DFT results

orthorhombic K₄MoO₈S (F222) by r2SCAN meta-GGA -> volume 18.2 Å3/atom
tetragonal Al₂Be₃P₄ (I4̄2m) by r2SCAN meta-GGA -> volume 16.3 Å3/atom